[r²SCAN] zinc-blende indium phosphide in F-43m, H-vacancy pair (H_i–V_P), charge 0, C2v symmetry, atom: the defect's H, with 2 In as neighbours (remark: the cell may be too small; may depend on the cell's size and k-points): ∠(In–H–In) = 162 °